{"compound": "zinc-blende GaAs", "space_group": "F-43m", "system": "Mg on Ga's site next to interstitial H, charge -1, spin 1/2, about Cs symmetry, nucleus: As with 1 H at 1.71 Å, 3 Ga at 2.45 to 2.57 Å and 1 Mg at 2.58 Å, 1.71 Å from the atom with the most spin", "method": "HSE", "remark": "this charge is never the stable one; not fully relaxed", "quadrupole coupling eQVzz/h of ⁷⁵As [MHz]": 112, "field-gradient asymmetry η": 0.80, "net spin on the atom (in its Voronoi cell) [electrons]": 0.129, "net s spin on the atom (in its PAW sphere) [electrons]": 0.025, "net p spin on the atom (in its PAW sphere) [electrons]": 0.012, "net d spin on the atom (in its PAW sphere) [electrons]": 0.020}